Calculated properties

Li2BaI4 in C2/m, #12; HSE06; heat of formation -1.69 eV per atom
RbK2Br3 in P-3m1, #164; mBEEF; heat of formation -2.07 eV per atom
Ti2PdN in R3m, #160; r2SCAN+rVV10; heat of formation -1.29 eV per atom
ordered Zr0.5Hf0.5NiGe2 in P4mm, #99; r2SCAN+rVV10; heat of formation -0.58 eV per atom
CuAgZnSiTe4 in I-4; HSE06; heat of formation -0.28 eV per atom
ordered Pb2ZnS1.5Se1.5 in C2/m, #12; LDA (remark: doubtful: it includes the strain energy of another functional's geometry); heat of formation -0.47 eV per atom
ZnIn2Cl4 in C2/m, #12; r2SCAN (remark: doubtful: it includes the strain energy of another functional's geometry); heat of formation -1.12 eV per atom
Ta2RhSi2 in P4/mbm, #127; HSE06 (remark: doubtful: it includes the strain energy of another functional's geometry); heat of formation -0.74 eV per atom
InB3N2As2 in P3m1; HSE06; heat of formation 0.18 eV per atom
Mn2NiSi in P4/mmm, #123; RPA@PBEsol (remark: doubtful: it includes the strain energy of another functional's geometry); heat of formation -0.24 eV per atom
HfIr2In in P4/mmm; PET-OMat-S (machine-learned potential); heat of formation -0.61 eV per atom
MgCu2GeSe4 in I-42m, #121; rSCAN (remark: doubtful: it includes the strain energy of another functional's geometry); heat of formation -0.58 eV per atom